We ran r2SCAN on the (1 0 1) SrCu3Si2 surface in C2/m, #12 and found that its work function is 3.83 eV.
When the (2 1 3) Zr2Zn surface in I4/mmm, #139 is calculated with r2SCAN, the work function is 3.77 eV.
We ran r2SCAN on the (20-21) ThAl3 surface in P63/mmc, #194 and found that its work function is 4.01 eV.
We ran r2SCAN on the (1 1 1) Ti2Zn2In surface in Cmmm, #65 and found that its work function is 4.20 eV.
When the (101) surface of CaMgSi in Pnma is calculated with PBEsol, the work function is 2.99 eV.
We ran r2SCAN on the (10-17) surface of Hf2Ta2C3 in R-3m and found that its work function is 4.04 eV.
We ran r2SCAN on the (20-25) Ta6MnAl6 surface in R-3m, #166 and found that its work function is 4.23 eV.
When the (110) surface of Ta2WRu in Fm-3m is calculated with r2SCAN, the work function is 4.71 eV.
When the (0001) Pd2CuGa6 surface in P-3m1, #164 is calculated with r2SCAN, the work function is 4.30 eV.
When the (0 0 1) ZrPdSi surface in Pnma, #62 is calculated with r2SCAN, the work function is 4.15 eV.
We ran r2SCAN on the (1 1 0) Sr8Fe3N8 surface in C2/m, #12 and found that its work function is 2.21 eV.
We ran r2SCAN+rVV10 on the (21-30) surface of SrPd3Cu2 in P6/mmm and found that its work function is 3.70 eV.
We ran r2SCAN on the (2 1 1) Zr3S surface in P42/n, #86 and found that its work function is 3.58 eV.
When the (1 1 1) CaSc2Au3 surface in P4/mmm, #123 is calculated with r2SCAN, the work function is 3.24 eV.
We ran r2SCAN on the (1 0 0) Nb5Ru surface in Cmmm, #65 and found that its work function is 4.47 eV.
We ran r2SCAN on the (10-12) Nb2ReMn3 surface in P63/mmc, #194 and found that its work function is 3.98 eV.
When the (01-11) Hf4Al2CN surface in P-3m1, #164 is calculated with r2SCAN, the work function is 4.01 eV.
When the (111) surface of Th2Ir6B in Fm-3m is calculated with r2SCAN, the work function is 4.35 eV.
When the (001) surface of Hf3Te2 in I4/mmm is calculated with r2SCAN+rVV10, the work function is 4.09 eV.
When the (0 1 1) ZrTi2S surface in Cmcm, #63 is calculated with r2SCAN, the work function is 4.06 eV.
When the (1 0 1) ScZnGa2 surface in P4/mmm, #123 is calculated with r2SCAN, the work function is 4.13 eV.
We ran r2SCAN on the (100) surface of LiNi2Ga in I4/mmm (no spin) and found that its work function is 4.06 eV.
We ran r2SCAN on the (1 0 0) Ti5Ru6Al surface in Immm, #71 and found that its work function is 4.55 eV.
When the (11-22) Nb2Cu3Ga surface in P63/mmc, #194 is calculated with r2SCAN, the work function is 4.22 eV.